Simulation summary

compound & method & mean density of states in a window of roughly ±0.2 eV centred on E_F [states/eV per atom] & mean carrier speed at the Fermi energy [10⁵ m/s] & ħω_p (directional average) [eV] & directionally averaged resistivity–mean free path product [10⁻¹⁶ Ω m²] \\
\hline
CrB-type vanadium monoboride & DFT-PBEsol & 0.297 & 4.053 & 4.139 & 13.00 \\